{"formula": "rutile TiO2", "sg": "P42/mnm", "case": "interstitial B", "xc": "DD-RSH-CAM", "remark": "this charge state isn't settled", "distance from the B atom to its nearest neighbour, O (charge +3) [Å]": 1.48, "distance from the B atom to its nearest neighbour, O (charge +2) [Å]": 1.47}
{"formula": "wurtzite BeO", "sg": "P6₃mc, #186", "case": "B in an interstitial position", "xc": "DD-RSH-CAM", "distance from the B atom to its nearest neighbour, O (charge +1) [Å]": 1.20, "distance from the B atom to its nearest neighbour, O (charge 0) [Å]": 1.27, "distance from the B atom to its nearest neighbour, O (charge -1) [Å]": 1.36, "distance from the B atom to its nearest neighbour, O (charge -3) [Å]": 1.48}